Calculated properties

triclinic MgZnGeSeS3 (No. 1) by WC → cell volume per atom 21.9 A^3/atom
rhombohedral La4Lu (No. 166), external pressure of 2 GPa by DFT-r2SCAN → cell volume per atom 33.1 A^3/atom
cubic Fr2PdH6 (No. 225), external pressure of 3 GPa by DFT-PBEsol (remark: without LO-TO splitting) → top zone-centre optical mode 1973 cm-1
Sr2ZnNi3Si4N2 (C222) by DFT (LDA) (remark: doubtful: it includes the strain energy of another functional's geometry) → E_form -0.90 eV per atom
orthorhombic YTaN2O (No. 42) by DFT-r2SCAN → E_form -2.14 eV per atom
monoclinic ZnPbSn2S2Se2 (No. 10) by PET-OMAD-S (machine-learned potential) → cell volume per atom 23.7 A^3/atom
tetragonal LuAs2O4Cl (No. 123) by DFT-PBEsol (remark: without LO-TO splitting) → top zone-centre optical mode 567 cm-1
Cd3Hg2Se5 (I-4m2), -2% uniaxial strain along [100] by HSE12 → theoretical E_g 0.93 eV
triclinic CsSnAlF6 (No. 1) by DFT-PBEsol → θ_D^el 208.7 K
tetragonal Nb5Ru (No. 123) by DFT-PBEsol → minimum optical phonon frequency ω_min at the Γ point (imaginary modes negative) 79.40 cm-1, ρ_ph(300 K) in the ab plane 9.643 uOhm cm, phonon resistivity ρ_ph parallel to c at room temperature 17.83 uOhm cm, electron-phonon coupling constant λ 0.451, electron mean free path at room temperature 7.726 nm
tetragonal SrLa2Te2F4 (No. 139) by r2SCAN+D3(BJ) → cell volume per atom 21.0 A^3/atom
tetragonal GaN (No. 136) by PET-OMAD-S (machine-learned potential) → mean κ_lat (T = 300 K) 129.2 W/(m·K), κ_ph(300 K) perpendicular to the c axis 116.1 W/(m·K), lattice thermal conductivity parallel to c (300 K) 155.5 W/(m·K), average κ_L at room temperature (isotopically pure) 139.4 W/(m·K) [measured: GaN (P63mc): thermal conductivity = 2 W/(cm K) (single crystal, 1e+18 carriers per cm³, in the basal plane, 298 K, n-type, laser flash), thermal conductivity = 200 W/(m K) (along c); GaN (phase not stated): thermal conductivity = 2.3 W/(cm K) (single crystal, freestanding bulk, low dislocation density)]
CsKRb2Mg4As4 (I4mm) by PET-OMat-S (machine-learned potential) → E_form -0.65 eV per atom
tetragonal Al2CO (No. 115) by MACE-MPA-0 (machine-learned potential) → cell volume per atom 11.3 A^3/atom
orthorhombic TaRuIrAl (No. 47) by DFT-r2SCAN → density 14.06 g cm⁻³, mean nearest-neighbour (NN) spacing 2.673 angstrom, unit cell dimension a 3.369 angstrom, lattice parameter b 4.151 angstrom, unit-cell parameter c 4.234 angstrom, average nearest-neighbor distance at the 12-coordinate Al site 2.781 angstrom
Cs3Ag2Cl2Br3 (I4/mmm), +2% uniaxial strain along [110] by DFT-r2SCAN → average Poisson strain -0.427 %